First-principles data

- SnGeO4 in Cmmm, -1.5% biaxial strain in the (001) plane: PET-OMat-S+D3(BJ) (machine-learned potential) elastic strain energy 5.099 meV/atom, mean biaxial stress (tension positive) -5.054 GPa